Calculated properties

- pristine (001) facet of monoclinic-phase HfO2, ordered monolayer of the carboxylic acid C11H5F17O2 (R-COOH → RCOO* + H*, R = 1H,1H,2H,2H-perfluorodecyl, H* on a surface anion), 1.9 molecules per nm², 1 per cell: rev-vdW-DF2 (remark: this kind of calculation missed its lab check; includes a rearrangement of the surface) adlayer thickness from the outermost atom of the uncoated surface to that of the adsorbates, disregarding hydrogen 8.6 Å
- Ru (0001), bare, inhibitor layer of hexanethiol (bound by HexSH → C6H13S* + ½ H2), 1.57 nm² cell: optB88-vdW//r²SCAN+rVV10 (remark: r2SCAN+rVV10 missed its lab check on layers' densities and losses) saturation packing density, limited by available sites or by a loss of over 2.0 eV in energy gain relative to the first molecule 5.7 molecules per nm²
- vapor-phase Hf(OH)3 splitting into neutral Hf(OH)2 and OH fragments: ωB97M-V//ωB97X-D3(BJ) (remark: not checked against measurements) bond dissociation energy (BDE) at 0 K 5.34 eV
- borophosphosilicate glass with a 3:2:14 molar ratio of boron to phosphorus to silicon (model composition Si28B6P4O75), reaction P-O + H2O → P-OH + H-O of one molecule with one P-O bond, at one 1.56 Å bond picked as typical, with the attacked P bonded to 4 O, and the leaving O to 1 P and 1 Si at an angle of 151° to the bond: PBE0-D3(BJ) on r²SCAN+rVV10 geometries (remark: not checked against measurements; the glass is a bond-switching model; other bonds change too) energy of the unreacted molecule adjacent to the bond vs. the isolated molecule and guest-free glass -0.92 eV
- amorphous indium zinc oxide with an atomic In:Zn ratio of 1:2, Zn atom (bonded to 4 O; 3.00 Å from the defect) at an O vacancy holding two H (charge 0; as two H on metals; the missing O was bonded to 4 In; nearest metals In at 2.3 Å, In at 2.6 Å, In at 2.6 Å, In at 2.8 Å and Zn at 3.0 Å): HSE06 on r²SCAN geometries (remark: such values missed their lab check; a learned potential made the glass) ⁶⁷Zn quadrupole coupling C_Q (eQV_zz/h) 17.5 MHz
- gas-phase reaction GeCl3(acac) → GeCl2(acac) + Cl, acac: acetylacetonato: ωB97M-V//PBE0-D3(BJ) bond dissociation enthalpy at 298 K 335.4 kJ mol⁻¹, ΔG (298 K, 1 bar) 293 kJ mol⁻¹, ΔG (500 K, 1 bar) 265 kJ mol⁻¹, ΔG (700 K, 1 bar) 237 kJ mol⁻¹
- 4H-SiC, Mg(i), in the lowest form on its migration path: DFT (PBEsol) (remark: not checked against measurements) trace of the relaxation volume tensor for q = +2, EF at the VBM 10.6 Å3, relaxation volume ΔV_rel of the +2 charge state, Fermi energy at the conduction band edge 11.0 Å3
- AlF2 + Br⁺ + 2e⁻ channel in the electron ionization of gas-phase AlF2Br: PBE0-D3(BJ)//ωB97X-D3(BJ) (remark: not checked against measurements) thermodynamic threshold (T = 0 K) 15.92 eV